Simulation summary

## NH$_2$/NH-terminated amorphous Si$_3$N$_4$ (4.3 NH$_2$/nm², 4.3 NH/nm²), bis(ethylbenzene)molybdenum adsorbed on a full inhibitor layer of acetic acid (bound by AcOH + NH2* → C2H3O2* + NH3; 4.3 per nm²), surface cell area 1.16 nm², p = 10 Pa
transition-state theory on rev-vdW-DF2//r2SCAN+rVV10 results
remark: not checked against measurements; crowded by its periodic images; one patch of a glass that a learned potential made; the slab has a lower form; with estimated vibrations
log10 of the equilibrium fractional coverage by the intact molecule at 250 °C, ignoring reactions: -7.5

## amorphous SiO$_2$ with 4.1 OH/nm², MoO2Cl2 adsorbed on a full inhibitor layer of butylphosphonic acid (bound by BuPO3H2 + OH* → PC4H10O3* + H2O; 3.4 per nm²), surface cell area 1.45 nm², p = 10 Pa
transition-state theory on optB88-vdW//r2SCAN+rVV10 results
remark: not checked against measurements; one patch of a glass that a learned potential made; the slab has a lower form; with estimated vibrations
log10 of the equilibrium fractional coverage by the intact molecule at 400 °C, ignoring reactions: -7.1

## clean (111) surface of copper, RuO4 adsorbed on a full inhibitor layer of ethanethiol (bound by EtSH → C2H5S* + ½ H2; 6.1 per nm²), surface cell area 1.48 nm², p = 10 Pa
transition-state theory on r2SCAN+rVV10 results
remark: not checked against measurements; each molecule is taken to wait as the bound ion; the adsorbed precursor is ionized, so this holds only at about one per cell; with estimated vibrations
log10 of the equilibrium fractional coverage by the intact molecule at 250 °C, ignoring reactions: -2.0

## clean (110) surface of tungsten, tricarbonyl(cycloheptatriene)molybdenum adsorbed on a full inhibitor layer of trimethoxy(propyl)silane (bound by Si(nPr)(OMe)3 → SiC5H13O2* + CH2O* + ½ H2; 2.0 per nm²), less one molecule per cell,, surface cell area 1.48 nm², p = 10 Pa
transition-state theory on optB88-vdW//r2SCAN+rVV10 results
remark: not checked against measurements; the adsorbed molecule has taken so much charge that it has all but reacted; the reference layer relaxed to a lower form; with estimated vibrations
log10 of the equilibrium fractional coverage by the intact molecule at 250 °C, ignoring reactions: 0.0

## clean (0001) surface of ruthenium, HfI4 adsorbed on a full inhibitor layer of pyridine (bound by pyridine → pyridine*; 2.5 per nm²), surface cell area 1.57 nm², p = 10 Pa
transition-state theory on r2SCAN+rVV10 results
remark: not checked against measurements; with estimated vibrations
log10 of the equilibrium fractional coverage by the intact molecule at 250 °C, ignoring reactions: -8.0

## bare TiN(100) slab, bis(ethylcyclopentadienyl)ruthenium adsorbed on a full inhibitor layer of hexamethyldisilazane (bound by SiMe3(NHSiMe3) → Si2C6H18N* + ½ H2; 1.7 per nm²), surface cell area 1.78 nm², p = 10 Pa
transition-state theory on rev-vdW-DF2//r2SCAN+rVV10 results
remark: not checked against measurements; its electronic state is in doubt; with estimated vibrations
log10 of the equilibrium fractional coverage by the intact molecule at 250 °C, ignoring reactions: -6.6

## amorphous Al$_2$O$_3$ with 7.2 OH/nm², diethylzinc adsorbed, surface cell area 1.11 nm², p = 10 Pa
transition-state theory on HSE06-D3(BJ)//r2SCAN+rVV10 results
remark: not checked against measurements; one patch of a glass that a learned potential made; the slab has a lower form
log10 of the equilibrium fractional coverage by the intact molecule at 250 °C, ignoring reactions: -2.8